DFT results

| crystal | system | method | remark | result |
|---|---|---|---|---|
| O vacancy occupied by a single H atom in a-SnO2 | mean over sites | HSE06 (relaxed in HSE06) | a learned potential made the glass; not checked against measurements; leaves out levels buried in the valence band, so may be too shallow; some of its traps are shallow in r2SCAN, and may ionise in a larger cell | occupied Kohn–Sham defect level relative to the CBM, q = -1 -0.80 eV |
| O vacancy with one H inside, in amorphous GaSnO (cation ratio Ga:Sn = 1:1) | mean over sites | DD-PBE0 | a learned potential made the glass; not checked against measurements; leaves out levels buried in the valence band, so may be too shallow; some of its traps are shallow in r2SCAN, and may ionise in a larger cell | occupied Kohn–Sham defect level relative to the CBM, q = -1 -1.72 eV |
| V_O in amorphous In-Sn-O (In:Sn = 9:1 at. ratio) | mean over sites | r²SCAN | a learned potential made the glass; probably too shallow; leaves out levels buried in the valence band, so may be too shallow; some of its traps are shallow in r2SCAN, and may ionise in a larger cell | occupied Kohn–Sham defect level relative to the CBM, q = 0 -0.22 eV |
| O vacancy with one H inside, in amorphous InLaO (cation ratio In:La = 5:1) | mean over sites | HSE | a learned potential made the glass; not checked against measurements; leaves out levels buried in the valence band, so may be too shallow; some of its traps are shallow in r2SCAN, and may ionise in a larger cell | occupied Kohn–Sham defect level relative to the CBM, q = -1 -0.90 eV |